{"compound": "CrTi2", "space_group": "Cmcm", "system": "at a pressure of 8 GPa", "method": "PBEsol", "lowest optical phonon frequency at Γ (imaginary shown as negative) [cm-1]": 115.2}
{"compound": "YRuSi", "space_group": "P4/nmm", "system": "on the lattice of YFeSi", "method": "PBEsol", "remark": "without LO-TO splitting", "highest phonon wavenumber at q = 0 (without LO–TO splitting) [cm-1]": 389}
{"compound": "H2Sr2Te", "space_group": "I4/mmm", "method": "PET-MAD-S 1.6+D3(BJ) (machine-learned potential)", "volume per atom [Å^3/atom]": 22}
{"compound": "Ga3BN2P2", "space_group": "Pm", "method": "PET-OMat-S (machine-learned potential)", "lowest optical phonon frequency at Γ (imaginary shown as negative) [cm-1]": 97.05}
{"compound": "Al2Ba", "space_group": "Fd-3m", "method": "r2SCAN", "E_f [eV/atom]": -0.2}
{"compound": "orthorhombic perovskite strontium zirconate", "space_group": "Pnma", "system": "(001)-plane biaxial strain: +1%", "method": "r2SCAN+D3(BJ)-ATM+SOC", "E(ε) − E(0) [meV per atom]": 2.428, "⟨σ_∥⟩ (tension positive) [GPa]": 2.791}
{"compound": "ordered Ga0.75Al0.25Sb", "space_group": "Amm2", "method": "HISS", "volume per atom [Å^3/atom]": 29}
{"compound": "Na2PbOTe", "space_group": "P4/mmm", "system": "on the lattice of Na2CdOTe", "method": "PBEsol", "reflectivity at 589 nm [%]": 37.66, "imaginary refractive index (589 nm)": 1.552, "real part of the complex refractive index at 193 nm": 1.602}